DFT results

| formula | system | theory | remark | result |
|---|---|---|---|---|
| low-density amorphous structure of InGaZnO₄ at 5.24 grams per cubic centimetre | metal atom (of those within 4 Å) whose 1s level changes most at an O vacancy (charge +2) | r2SCAN ΔSCF | not checked against measurements; a learned potential made the glass; some sites aren't minima in HSE06; most sites include a lasting rearrangement of the glass | scatter (1σ) of the core-level Zn 2p binding-energy shift (over 21 sites where that is Zn) 0.51 eV |
| amorphous In-Ga-Zn oxide (In:Ga:Zn = 1:3:2) | nearest metal to an H on metal at interstitial H (charge -1) | HSE06 ΔSCF on r2SCAN geometries | not checked against measurements; a learned potential made the glass; some sites aren't minima in HSE06; some sites include a lasting rearrangement of the glass; most sites probably have a lower form | scatter (1σ) of the core-level Zn 2p binding-energy shift (over 14 sites where that is Zn) 0.23 eV |